We ran Stillinger-Weber (force field) on Zn5STe4 (R3m) and found that its wavenumber of the lowest-lying optical phonon at the Brillouin zone centre (negative if imaginary) is 36.90 cm-1.

When MgCu2Se2 (P-3m1) is calculated with DFT-PBEsol, the wavenumber of the lowest-lying optical phonon at the Brillouin zone centre (negative if imaginary) is 88.12 cm-1.

When TiC (P-6m2) is calculated with DFT-r2SCAN, the wavenumber of the lowest-lying optical phonon at the Brillouin zone centre (negative if imaginary) is 28.80 cm-1.

We ran DFT-r2SCAN on SrLaAu2P2 (P-3m1) and found that its wavenumber of the lowest-lying optical phonon at the Brillouin zone centre (negative if imaginary) is 65.34 cm-1.